DFT results

Within PBEsol on rescaled r2SCAN geometries, a freestanding NW (wire axis ∥ [100], D = 1.27 nm) of Al (Fm-3m) (32-atom repeat unit) is found to have a N(E_F) of 0.646 states/(eV atom).
Randomly placed Al atoms on Ir sites in IrAl (Pm-3m) (6.1 per 100 lattice sites, or 12% of the Ir sites) was studied in PBEsol, where its N(E_F) equals 0.30 states/(eV atom).
Randomly distributed Mo_Si substitutional defects in MoSi₂ (I4/mmm) (Si-site fraction 9%, overall site fraction 5.8/100) was studied in PBEsol (remark: run without spin, though such a defect may be magnetic), where its N(E_F) equals 0.26 states/(eV atom).
Randomly distributed Si vacancies in Ru₂Si (Pnma) (Si-site fraction 19%, overall site fraction 6.2/100) was studied in PBEsol (remark: many defects may have changed form on relaxing; a cell changed shape, which a film might not allow; not fully relaxed), where its N(E_F) equals 0.89 states/(eV atom).
Within PBEsol + non-self-consistent spin-orbit coupling on rescaled r2SCAN geometries, a free-standing 0.87 nm diameter [100] nanowire of PtAl (P213) (20 atoms per repeat, as Al10Pt10) is found to have a N(E_F) of 0.377 states/(eV atom).
Randomly distributed Ti vacancies in TiSi₂ (Fddd) (Ti-site fraction 36%, overall site fraction 11.9/100) was studied in r2SCAN on PBEsol geometries, where its N(E_F) equals 0.41 states/(eV atom).
Within PBEsol + non-self-consistent spin-orbit coupling on rescaled r2SCAN geometries, a freestanding NW (wire axis ∥ [111], D = 0.98 nm) of Ta (Im-3m) (12-atom repeat unit) (remark: functionals differ widely on its moments) is found to have a N(E_F) of 1.49 states/(eV atom).
Within r²SCAN, a freestanding NW (wire axis ∥ [110], D = 1.24 nm) of Ir (Fm-3m) (23-atom repeat unit) (remark: magnetic here, unlike the bulk, perhaps spuriously; functionals differ widely on its moments; its moments gain little, and may vanish with more k-points; a lower magnetic state may have been missed) is found to have a N(E_F) of 1.05 states/(eV atom).